According to hybrid DFT (HSE06), PbGe$_{4}$O$_{9}$ (C2) has a calculated E$_{gap}$ of 5.3 eV. According to DFT (LDA), Al$_{2}$B$_{3}$N$_{4}$As (Imm2) has a calculated E$_{gap}$ of 0.0 eV. At the DFT (LDA) level, Cs4TaV3N8 (P-4m2) (on the lattice of Cs4TaNb3N8) shows a calculated E$_{gap}$ of 0.5 eV. According to hybrid DFT (HSE06), GaAl$_{3}$P$_{2}$Sb$_{2}$ (Cm) has a calculated E$_{gap}$ of 1.1 eV. According to evGW0@r2SCAN, HgCr$_{2}$O$_{4}$ (mercury chromium oxide) (I4$_{1}$/amd) (ε$_{biax}$ = -3% in the (100) plane) has a calculated E$_{gap}$ of 1.8 eV. At the DD-RSH-CAM level, PSF$_{3}$ (Pmn2$_{1}$) (under 8 GPa) shows a calculated E$_{gap}$ of 8.3 eV. According to hybrid DFT (HSE06), CrFCl2 (Immm) (+2% biaxial strain in the (001) plane, other dimensions held) has a calculated E$_{gap}$ of 3.3 eV. At the hybrid DFT (HSE06) level, Be$_{2}$GeSiAs$_{4}$ (Ama2) shows a calculated E$_{gap}$ of 0.9 eV. At the HSEsol level, the Hf-Co compound Hf$_{2}$Co$_{7}$ (C2/m) shows a calculated E$_{gap}$ of 0.0 eV. At the DFT-PBEsol level, Mn2IrRh2PtAl2 (P-4m2) (P-4m2 order with 100% unlike pairs) shows a calculated E$_{gap}$ of 0.0 eV. According to r2SCAN-L, the Rh-Pt compound RhPt$_{3}$ (Pm$\bar{3}$m) (ε$_{biax}$ = +2.4% in the (001) plane) has a calculated E$_{gap}$ of 0.0 eV. According to hybrid DFT (HSE06), the W-Mo-Co-Al compound WMoCo$_{3}$Al$_{3}$ (Pmm2) has a calculated E$_{gap}$ of 0.0 eV.